## Pt(001) coating on wurtzite-structured AlN(11−20)
r2SCAN+rVV10 with HSE06 band edges results
Φ_Bn: 3.35 eV
observed: Pt on AlN: Schottky barrier for electrons 0.9 eV (film, 293 K, apparent barrier, ideality factor 5.5, inhomogeneous interface, 2 nm GaN cap, Si-doped, I-V)

## Cmcm Fe3Al2Si4(010)/P21/c As2S3(010)
r2SCAN+rVV10 results
remark: this method failed a lab check: work of separation
work of separation W_sep: 1.68 J m⁻²

## F-43m InP(111)B/P63/mmc WS2(0001) interface
r2SCAN+rVV10 with HSE06 band edges results
ΔE_v (InP relative to WS2): 0.62 eV
ΔE_c (InP relative to WS2): 0.50 eV

## Pm-3m BaSnO3(110)/Pca21 HfO2(110) interface
r2SCAN+rVV10 with HSE06 band edges results
ΔE_v (BaSnO3 relative to HfO2): 0.49 eV
ΔE_c (BaSnO3 relative to HfO2): -2.96 eV